[CCSD(T)//ωB97X-D3(BJ)] reaction PbBr2(g) → PbBr(g) + Br(g) (remark: not checked against measurements): bond dissociation energy at 0 K = 2.86 eV
[rev-vdW-DF2] the reaction Al(CH3)Cl* → Al(CH3)* + Cl* on W(110) (remark: this method puts whole depositions too far uphill; a bond is so stretched that an adsorbate may be little more than its pieces): reaction energy (each species adsorbed separately) = -0.35 eV
[HSE06-D3(BJ)//r2SCAN+rVV10] otherwise H-terminated Ge(001)-2×1 with −3.0% in-plane strain, reaction Cl* + H* → HCl(g) (recombinative desorption; both atoms leave one Ge atom) with both atoms from the first of two neighbouring top atoms that aren't dimerised (GeH-Cl and GeH-H), 2.41 nm² cell (remark: r2SCAN+rVV10 missed its lab check on barriers): activation barrier = 1.95 eV, reverse barrier (from the adsorbed products) = 0.78 eV
[DFT (r2SCAN)] a regular Ga-O bond near the interface of amorphous Al2O3 on amorphous In3GaZn2O8, 0.4 Å into the amorphous Al2O3 from interface 1, total charge 0, reaction: Ga-O + H2 → Ga-H + H-O (remark: one path at one site in one model; not checked against measurements): forward barrier = 1.43 eV, reverse barrier = 0.18 eV, reaction energy (final less initial state) = 1.25 eV